* Zr2VCN2 (Cm, No. 8): GGA-PBEsol DOS within ~0.2 eV of EF 0.756 states/eV per atom, Hill-averaged shear modulus GH 99.62 GPa, Hill Young's modulus EH 261.8 GPa, direction-averaged Drude plasma frequency 2.535 eV, ρ0λ averaged over transport directions 15.58 10⁻¹⁶ Ω m², ν (Hill average) 0.314
* NbMoRuPt (Ama2, No. 40): HSEsol+SOC DOS within ~0.2 eV of EF 0.694 states/eV per atom
* ordered BaSn0.5Ge0.5 (Amm2, No. 38), (001) biaxial strain, ε = +1.5%: optB88-vdW DOS within ~0.2 eV of EF 0.394 states/eV per atom, average Fermi velocity 3.397 10⁵ m/s, strain energy Es 2.802 meV/atom, average in-plane stress (tensile positive) 0.854 GPa
* Hf5In (P-62m, No. 189): HSE DOS within ~0.2 eV of EF 0.518 states/eV per atom
* trinickel aluminide (Ni3Al) (I4/mmm, No. 139): GGA-PBEsol DOS within ~0.2 eV of EF 1.269 states/eV per atom, average Fermi velocity 1.814 10⁵ m/s
* hcp gold (P63/mmc, No. 194): GGA-PBEsol DOS within ~0.2 eV of EF 0.302 states/eV per atom, average Fermi velocity 12.35 10⁵ m/s
* Sb3GaS4Te2 (Cm): r²SCAN DOS within ~0.2 eV of EF 0.257 states/eV per atom
* TaRuNiCu (Pmmm, No. 47), (001) biaxial strain, ε = -2.4%: HISS DOS within ~0.2 eV of EF 0.104 states/eV per atom, strain energy Es 23.57 meV/atom, average in-plane stress (tensile positive) -12.63 GPa